| crystal | space group | system | theory | remark | result |
|---|---|---|---|---|---|
| AgCuGeS4Zn | I-4 | - | DFT (LDA) | - | ΔE_mix vs. I-42m Cu2ZnGeS4 and I-42m Ag2ZnGeS4 6.638 meV per atom |
| Ba3PtO4 | I4/mmm | -0.5% biaxial strain in the (001) plane | r2SCAN+SOC | - | total energy per atom referenced to zero strain 0.893 meV per atom; mean in-plane stress σ∥ (positive = tensile) -1.585 GPa |
| Pt4CuAgGa2 | Cmmm | - | rev-vdW-DF2 | - | cell volume per atom 14.8 A^3/atom |
| As2Ca2Sr | P-3m1 | - | PET-OMat-S+D3(BJ) (machine-learned potential) | - | elastic stiffness coefficient c44 33.44 GPa; Hill-averaged Poisson ratio 0.263; isotropic aggregate VP 4.381 km/s; polycrystalline transverse sound velocity 2.483 km/s; Debye characteristic temperature from elastic data 265.7 K |
| K2NiF4-type rubidium tetrafluorozincate | - | - | DFT-PBEsol | - | ΔEf -2.60 eV per atom |
| AlAsInP | R3m | biaxial ε∥ = +2%, (0001) plane | PBEsol on HSE06 bands with spin–orbit coupling | doubtful | mobility of holes along the normal to the strained plane at room temperature 277.1 cm²/(V s) |
| NiPtCu8 | P2/m | - | DFT-r2SCAN | - | density of states N(E) averaged over approximately EF ± 0.2 eV 0.381 states/eV per atom |
| O6ScSr2Ta | P4/mmm | - | SevenNet-0 (machine-learned potential) | - | elastic stiffness coefficient c44 78.81 GPa; Hill-averaged Poisson ratio 0.257; isotropic aggregate VP 6.624 km/s; polycrystalline transverse sound velocity 3.790 km/s; Debye characteristic temperature from elastic data 524.6 K |
| Ga2Ge2O7 | C2/m | - | DFT-HSE06 | - | ρ_calc 5.322 g/cm3; avg. NN distance rNN 1.782 Å; lattice constant a 6.095 Å; b-axis lattice constant 8.477 Å; c-axis lattice parameter 4.891 Å; conventional unit-cell parameter β 101.6 ° |
| distrontium titanate | Pbam | - | DFT-r2SCAN | - | electron band mass 1.84 m_e |
| EuLaPo2 | P4/mmm | [001], [100] shear strain component = +0.75% | DFT-PBEsol | - | density of states N(E) averaged over approximately EF ± 0.2 eV 0.507 states/eV per atom; mean carrier speed at the Fermi energy 5.369 10⁵ m/s; DOS spin polarization near EF 15.60 %; maximum spin magnetic moment on a single atom 6.885 μ_B; total energy per atom referenced to zero strain 0.072 meV per atom; tangential stress 0.086 GPa |
| Al2As2In3N3 | R3m | - | r2SCAN+D3(BJ) | - | ΔEf -0.24 eV per atom |
| Al2IrRu3Ta2 | P4mm | - | MACE-MPA-0 (machine-learned potential) | - | cell volume per atom 14.9 A^3/atom |
| Gd3OZr | P-4m2 | - | DFT-PBEsol | - | elastic stiffness coefficient c33 118.8 GPa; elastic stiffness coefficient c44 53.15 GPa; maximum spin magnetic moment on a single atom 6.941 μ_B; Hill-averaged Poisson ratio 0.274; isotropic aggregate VP 3.934 km/s; polycrystalline transverse sound velocity 2.196 km/s |
| Zr3VRu4 | Im-3m | - | DFT-HSE06 | - | magnetization M 0.26 μB/atom |
| ordered AlP0.5Sb0.5 | R3m | at the lattice parameters of Ga2PSb | DFT-r2SCAN | without LO-TO splitting | ω_max(Γ) 443 1/cm |
| Ge3Y | Cmcm | - | DFT-r2SCAN | - | lowest Γ-point phonon frequency excluding acoustic modes (imaginary reported as negative) 57.54 1/cm |
| GaIn4N5 | I-4m2 | - | r2SCAN+rVV10 | - | cell volume per atom 14.6 A^3/atom |
| Au3NbTe4 | P-43m | - | DFT-PBEsol | - | K0 31 GPa |
| Ag8SeF6 | R-3 | - | DFT-r2SCAN | - | ΔEf -0.96 eV per atom |
| BaFLiS | P4/nmm | - | PET-MAD-S 1.6 (machine-learned potential) | - | K0 47 GPa |
| YLuO2H2 | P-4m2 | - | MS1 | - | electron band mass 0.76 m_e |
| Na2HgSe2 | I4/mmm | -1.6% biaxial strain in the (001) plane | DFT-r2SCAN | - | average ε∞ 4.206; orientationally averaged refractive index in the long-wavelength limit 2.051 |
| Sn3CSi | R3m | - | DFT-r2SCAN | - | calculated energy band gap 0.00 eV |